Calculated properties

r2SCAN molecular dynamics predicts that the recoil ejection of Ti from the surface of TiN(100) with O on N sites, 5.6 per nm², starting from the bare surface (Ti given momentum along the outward surface normal, 3 Ti-N and 2 Ti-O bonds to the rest of the surface, Δz = 0.27 Å below the highest atom, 0.71 nm² cell, 0 K) (remark: not checked against measurements; the free atom's calculated spin isn't the real one's) has an outward kinetic energy left to the Ti once it has escaped (estimated after a recoil of 7.839 eV) of 0.34 eV and an outward kinetic energy left to the Ti once it has escaped (estimated after a recoil of 11.23 eV) of 3.58 eV.